Computed values

formula & symmetry & case & method & remark & result \\
\hline
SnTaTi2 & No. 225 & - & HSE & - & N(E) within ~0.2 eV of E_F 0.663 states/eV per atom; Fermi-surface average of v_F 3.811 10⁵ m/s \\
CuSnBiTe & R3m & - & DFT-LDA & - & volume per atom 30.0 Å3/atom \\
Pt3BaSi2 & No. 191 & - & GGA-PBEsol & - & N(E) within ~0.2 eV of E_F 0.559 states/eV per atom; polycrystalline shear modulus in the Voigt-Reuss-Hill approximation 27.69 GPa; polycrystalline Young's modulus (Hill) 78.02 GPa; c11 143.7 GPa; c12 126.0 GPa; c13 141.5 GPa \\
WC-type MoC & - & - & PBEsol+DMFT & - & maximum dynamically screened moment of a d shell in the paramagnetic state 0.000 Bohr magnetons; max. d-shell μ_inst 1.703 Bohr magnetons; quasiparticle mass renormalization 1.062 \\
WSn3S2Se3 & No. 156 & - & rVV10 & - & calculated bandgap energy 0.00 eV \\
RuLiSb2O6 & No. 146 & - & GGA-PBEsol & - & lowest ω_opt(Γ) (< 0 if imaginary) 118.6 cm^-1 \\
Ba2AsI & No. 166 & - & PET-OMAD-S (machine-learned potential) & - & bulk modulus B_0 24 GPa \\
Pb5SSe2Te2 & No. 160 & - & GGA-PBEsol & - & polycrystalline shear modulus in the Voigt-Reuss-Hill approximation 29.01 GPa; polycrystalline Young's modulus (Hill) 73.16 GPa; VRH Poisson's ratio 0.261; v_L (polycrystal) 3.292 km s⁻¹; v_t (polycrystal) 1.873 km s⁻¹ \\
IrSrSi & No. 129 & - & GGA-PBEsol & - & bulk modulus B_0 43 GPa \\
SnZnAg2S4 & No. 121 & under biaxial strain of +1.5% in the (001) plane, other dimensions fixed & CAM-B3LYP & - & calculated E_g^dir 4.017 eV; energy difference ΔE with respect to the unstrained lattice 4.005 meV/atom; mean in-plane normal stress in the tension-positive convention 1.754 GPa \\
In3Ag2LiO6 & No. 12 & - & GGA-PBEsol & doubtful & mean high-frequency relative permittivity 4.905; n_∞ (orientational average) 2.215 \\
CdGeN2 & No. 122 & - & HSE & - & calculated E_g^dir 2.061 eV \\